Calculated properties

HfCo6Ga5 (Cmmm), (010) surface, 18.3 Å film / HISS / average DOS within approximately ±0.2 eV of the Fermi level 0.225 states/eV per atom / spin polarization ratio near the Fermi energy -12.07 % / largest single-site spin moment (m_max) 1.865 μ_B
Ca₆Pd₂Ge (P6̄2m), (101̄0)-oriented surface, film 6.7 angstroms in thickness / r²SCAN / average DOS within approximately ±0.2 eV of the Fermi level 0.874 states/eV per atom
TlNi3O6 (C2/m) / HSE / average DOS within approximately ±0.2 eV of the Fermi level 0.466 states/eV per atom
FeZn (P4/mmm) / r²SCAN / average DOS within approximately ±0.2 eV of the Fermi level 0.378 states/eV per atom / average v_F 5.864 10⁵ m/s / spin polarization ratio near the Fermi energy -36.06 % / largest single-site spin moment (m_max) 2.632 μ_B
TiAl₅ (C2/m), (0 1 0)-oriented surface, film 8.5 angstroms in thickness / r²SCAN / average DOS within approximately ±0.2 eV of the Fermi level 0.468 states/eV per atom
Nb₂Co₃Sn, (101̄0)-oriented slab, thickness ≈ 9 Å, indices referred to the ordered cell, Rh substituted for the outermost Co / GGA-PBEsol / average DOS within approximately ±0.2 eV of the Fermi level 1.321 states/eV per atom
Zr₄RuRh (P4/mmm), (1 0 1)-oriented surface, film 12.5 angstroms in thickness / r²SCAN / average DOS within approximately ±0.2 eV of the Fermi level 0.824 states/eV per atom
CdO (Fm-3m), (001) surface, 7.1 Å film / PBEsol+SOC / average DOS within approximately ±0.2 eV of the Fermi level 0.165 states/eV per atom
YAg₂In, (110)-oriented slab, thickness ≈ 10 Å / r²SCAN / average DOS within approximately ±0.2 eV of the Fermi level 0.554 states/eV per atom
LaV₆Sn₆ (P6/mmm), (101̄1)-oriented surface, film 8.4 angstroms in thickness / BLYP / average DOS within approximately ±0.2 eV of the Fermi level 0.736 states/eV per atom
Fe₆Co₅Ni (P3̄m1), (101̄0)-oriented surface, film 10.3 angstroms in thickness / SOGGA / average DOS within approximately ±0.2 eV of the Fermi level 0.889 states/eV per atom / spin polarization ratio near the Fermi energy -60.58 % / largest single-site spin moment (m_max) 2.919 μ_B
NbSn₂ (I4/mcm), (1 0 1)-oriented surface, film 4.3 angstroms in thickness / GGA-PBEsol / average DOS within approximately ±0.2 eV of the Fermi level 0.654 states/eV per atom